First-principles data

ωB97X-D3(BJ) predicts that gaseous Ti(CH2Ph)Cl3⁻ (doublet, anion of: (benzyl)trichlorotitanium) has a largest Cl-Ti-Cl angle of 119 degrees.
LAK on r2SCAN geometries gives an O atom (bonded to 4 Zn; 3.17 Å from the defect) at interstitial H (charge +1; as a hydroxyl; nearest metals Zn at 2.5 Å, Zn at 2.6 Å, Zn at 2.6 Å, Zn at 2.7 Å and Zn at 2.9 Å) in indium zinc oxide (amorphous, 1 In per 2 Zn) (remark: such values missed their lab check; a learned potential made the glass) a quadrupole coupling C_Q of ¹⁷O of 2.03 MHz.
r2SCAN+rVV10 gives polar o-HfO₂ with 6.25% of the cations replaced by Sr and 3.12% of the O sites left vacant as compensation (coherent with the (001) plane of the polar phase at -2% biaxial strain, in its own most stable orientation, one SQS supercell (Hf₃₀Sr₂O₆₂)) an effective coordination number of Sr of 6.0, a mean bond length of Sr of 2.447 Å, an effective coordination number of Hf of 6.5, a mean bond length of Hf of 2.121 Å, an effective coordination number of O of 3.3 and a mean bond length of O of 2.124 Å.
HSE06 hybrid DFT gives interstitial As in 4H-SiC (space group No. 186) (4H, neutral, total moment 1 μB) (remark: from a small supercell, whose images affect the defect strongly) a distance from As to Si (the 3 nearest Si) of 2.18 Å, a stretching force constant between As and Si (the 3 nearest Si) of 16.1 eV/Å², a distance from As to Si (the 4th nearest Si) of 2.21 Å and a stretching force constant between As and Si (the 4th nearest Si) of 14.8 eV/Å².
r2SCAN on r2SCAN+rVV10 geometries predicts that a C atom (bonded to 3 H and C; one of 2 alike) of intact adsorbed iPrOH on bare Al(111) (coverage 0.91 per nm²) has a Bader charge of C (ground state) of -0.03 e.
r2SCAN-D4//ωB97X-D3(BJ) gives the gas-phase formation of Hf(CH₃)₂Cl₂ and Al(CH₃)₂Cl from Hf(CH₃)Cl₃ and Al(CH₃)₃ via ligand exchange (remark: not checked against measurements) a reaction enthalpy at 298 K of 24.6 kJ/mol.
detailed balance with unit sticking on r2SCAN+rVV10//rev-vdW-DF2 gives AlClI₂ adsorbed on Al/Cu-terminated η2-CuAl (001) (b < c < a axis convention) (remark: the same calculation in rev-vdW-DF2 missed its lab check on binding energies) a log10 of the desorption rate constant in s⁻¹ (200 °C) of -8.9, a log10 of the desorption rate constant in s⁻¹ (300 °C) of -4.4 and a log10 of the desorption rate constant in s⁻¹ (400 °C) of -1.3.
rev-vdW-DF2//r2SCAN+rVV10 gives the reaction TiCl4 → TiCl3* + Cl* (dissociative adsorption) on bare monoclinic ZrO2(-111) (1.33 nm² cell) (remark: r2SCAN+rVV10 missed its lab check on barriers) an activation barrier (from the adsorbed state) of 0.35 eV, a transition-state energy (relative to the separated reactants) of -2.28 eV and a reverse barrier of 0.29 eV.
r2SCAN+rVV10 predicts that the band of the skeletal bend at N bonded to two C and Mo (mixed with the Mo-N stretch of N bonded to two C and Mo; one mode per cell) at the reacting site after the step O-H* + Mo(NtBu)2(NMe2)2 → O-Mo(NtBu)2(NMe2)* + HNMe2 on α-cristobalite SiO₂(101) slab bearing 4.9 single silanols (≡Si-OH) per square nanometer of surface (slab model with a cell area of 1.6 nm²) (remark: the product may have lower forms) has a share of the named motion in the band of 31 %.
RPBE+D4 predicts that diffusion of the interstitial N along the coincidence interface of tetragonal MoSi2(110) with two sheets of graphene (4:13 coincidence cell, 13.9° rotation, graphene strained 2.1% and 1.8%) (remark: the same calculation in r2SCAN missed its lab check; an idealized interface) has a migration barrier (along [-111]) of 1.46 eV, a migration barrier (in the plane, perpendicular to [-111]) of 1.46 eV, a migration barrier in the easiest direction minus the bulk's of 0.25 eV and a migration barrier in the easiest direction minus the bulk's, plus the segregation energy of -3.85 eV.
r2SCAN+rVV10 predicts that Si dangling bond back-bonded to one Ge, one O and one Si near the interface of HfO₂/SiO₂ on Si₀.₅Ge₀.₅(001) pseudomorphically strained to Si (0.4 Å into the Si0.5Ge0.5 from interface 4, the lower (001) face of Si0.5Ge0.5 against SiO2, total charge 0, reaction: Si• + H2O → Si-OH + H) (remark: one path at one site in one model; the released atom ends up bonded, not free; not checked against measurements) has an energy of the initial state relative to the neutral dangling bond alone and H2O in the gas of -1.59 eV and an energy of the final state relative to the neutral dangling bond alone and H2O in the gas of -1.80 eV.
harmonic transition-state theory on RPBE//rev-vdW-DF2 predicts that SiCl₄* ⟶ SiCl₃* + Cl* on a 20.2 nm⁻² Rh-precovered, Si-terminated RhSi(011) surface (MnP type, b < a < c) (periodic surface cell of 1.58 square nanometres) (remark: the saddle is mainly another motion than the bond's breaking; may be too fast, as any rise to the separated fragments isn't counted) has a log10 of the reaction probability per collision from the gas (300 °C) of -9.6.
r2SCAN meta-GGA gives the complex formed by substitutional Al on the Ga site and substitutional Be on the Ga site in wurtzite GaN (space group No. 186) (charge 0, Cs symmetry, local vibrational mode: the highest of 8) (remark: may lie within the host's longitudinal optical band) a share of the mode's kinetic energy (on the defect's Be) of 0.43, a share of the mode's kinetic energy (on an N 1.72 Å from the defect's Be, the higher in share of 2 such) of 0.12, a share of the mode's kinetic energy (on an N 1.72 Å from the defect's Be, the lower in share of 2 such) of 0.11, a share of the mode's kinetic energy (on an N 1.73 Å from the defect's Be) of 0.05, a share of the mode's kinetic energy (on an N 1.88 Å from the defect's Al) of 0.02 and an angle of the motion from the c axis (for the defect's Be) of 90 degrees.
transition-state theory on r2SCAN+rVV10 gives the reaction Ti-O + NH3 → Ti-NH2 + H-O of one molecule with one Ti-O bond in amorphous phase of TiSi₂O₆ (single reaction site chosen for low E_product, 2.18 Å bond, first shell of attacked Ti: 6 O, of leaving O: 3 Ti, θ at O = 92° and 98° relative to the bond) (remark: not checked against measurements; a learned potential made the glass; other bonds change too; the search is unsure in glasses with a metal; no tunnelling or back reaction) a log10 of the rate per bond in s⁻¹ (in equilibrium with the gas at 1 bar, 400 °C) of 3.7 and a log10 of the rate per bond in s⁻¹ (in equilibrium with the gas at 1 bar, 900 °C) of 4.3.
ωB97M-V//r2SCAN+rVV10 predicts that NH₂/fluorinated rutile-GeO₂(110) (F_t 5.6 nm⁻², F_br 5.6 nm⁻²) (molecularly adsorbed at 0.93 per nm²) (remark: not checked against measurements; depends on the slab's thickness) has an adsorption energy (negative if bound) of -0.29 eV.
RPBE gives Si segregated to a substitutional site at the Σ5 (210)[001] STGB in fcc Cu (uniaxial tensile strain along the GB normal at 0 K with fixed transverse dimensions, one silicon atom per 0.14 nm² of GB, bicrystal of 30 sites, 3.6 Å wide at its narrowest, 12 Å between GBs) (remark: not checked against measurements; a rearranged structure's, as it gave way in part first, so it may depend much on the loading steps; usually a few % past an instability) an ideal tensile strength (the highest normal stress) of 13.6 GPa.
r2SCAN meta-GGA predicts that an O atom (neighbours Ga at 1.78 Å (which has 3 O), Ga at 1.92 Å (5 O), Ga at 1.94 Å (5 O); 3.02 Å from the defect) at an O vacancy with one H 2.1 Å away (charge 0; as H on metal; the missing O was bonded to 3 Ga; the metals nearest to the vacant site are Ga at 1.1 Å, Ga at 1.8 Å, Ga at 3.0 Å, Ga at 3.5 Å and Ga at 3.7 Å) in Ga₂O₃ (amorphous) (remark: not checked against measurements; a learned potential made the glass; this form is never the stable one in HSE06) has an isotropic ¹⁷O hyperfine coupling of -46.1 MHz, a principal ¹⁷O hyperfine value (smallest in size) of -31.6 MHz, a principal ¹⁷O hyperfine value (middle in size) of -32.0 MHz and a principal ¹⁷O hyperfine value (largest in size) of -74.7 MHz.
r2SCAN meta-GGA predicts that an O atom (bonded to 3 In; 2.76 Å from the defect) at interstitial H (charge -1; as H on metal; nearest metals Zn at 1.7 Å, In at 2.1 Å, In at 3.0 Å, Zn at 3.3 Å and In at 3.9 Å) in indium zinc oxide (amorphous, 2 In per 1 Zn) (remark: such values missed their lab check; a learned potential made the glass; usually not the lowest form at this charge) has a quadrupole coupling C_Q of ¹⁷O of 5.15 MHz and a field-gradient asymmetry η of 0.61.
r2SCAN-D4//ωB97X-D3(BJ) predicts that the gas-phase dissociative ionization e⁻ + Y(OH)(OiPr)2 → Y(OiPr)2 + OH⁺ + 2 e⁻ (remark: not checked against measurements) has a thermochemical threshold energy at 0 K of 18.08 eV.
r2SCAN+rVV10//rev-vdW-DF2 gives the reaction Ni(iPr-dad)2* → Ni(CH3CH(CH3)NCHCHNC(CH3)CH3)(iPr-dad)* + H* on Ni(111) (iPr-dad: 1,4-diisopropyl-1,4-diazabutadiene) (remark: this method puts whole depositions too far uphill; its magnetic state may differ from rev-vdW-DF2's; close to its periodic image, so may depend on the cell's size) a reaction energy (each species adsorbed separately) of -0.99 eV.
DD-r2SCAN gives the complex formed by substitutional La on the Al site and an O interstitial in alpha-Al₂O₃ (space group No. 167) (most stable geometry for each charge state) (remark: not checked against measurements) a lowest principal value of the elastic dipole (positive if it expands the crystal) (charge 0) of 29.9 eV, a middle principal value of the elastic dipole (positive if it expands the crystal) (charge 0) of 48.9 eV and a highest principal value of the elastic dipole (positive if it expands the crystal) (charge 0) of 59.5 eV.
rev-vdW-DF2 with spin-orbit coupling gives the bilayer with SnS₂ below and SnSSe above, AbC BaC stacking, SnSSe layered Se-Sn-S from the bottom (stacking notation starts at the bottom, capitals mark anions, common in-plane lattice imposed on the layers) (remark: not checked against measurements) a valence band maximum relative to the vacuum above (at Γ) of -6.244 eV, a share of the valence band maximum on layer 1 from the bottom of 0.00 %, a share of the valence band maximum on layer 2 from the bottom of 100 %, a conduction band minimum relative to the vacuum above (at M) of -5.795 eV, a share of the conduction band minimum on layer 1 from the bottom of 86 % and a share of the conduction band minimum on layer 2 from the bottom of 14 %.
r2SCAN meta-GGA gives an O vacancy with added H near the interface of amorphous La2O3 on amorphous SiO2 (0.3 Å into the amorphous SiO2 from interface 1) (remark: one site in one model; not checked against measurements) a binding energy (positive if bound) relative to a free H atom (charge +1 before and after) of 4.00 eV, a binding energy (positive if bound) relative to a free H atom (charge 0 before and after) of 1.93 eV and a binding energy (positive if bound) relative to a free H atom (Fermi level at mid-gap of amorphous La2O3) of 3.73 eV.
LC-ωPBE-D3(BJ)/SMD//B3LYP-D4 predicts that the Zr-O cleavage reaction in the wet etch of Zr silicate by aqueous HF₂⁻ (model cluster ZrF₃-OSi(OH)₃) (explicit solvation by 3 further H2O, 1 mol dm⁻³ etchant, mechanism in which the metal first coordinates the new ligand) (remark: this method missed its lab check; the metal has fewer neighbors than in many solids, so may react far more easily than its film; the metal may hold too few waters; ωB97M-V's barriers on metals are below measured ones; forms with a further bridge, which can be much lower, were left out) has a Gibbs energy barrier at 25 °C (largest rise from the reactants or any minimum reached first) of 42.8 kJ/mol and a log10 of the Eyring rate per bond in s⁻¹ (25 °C, 1 mol/L of etchant) of 5.3.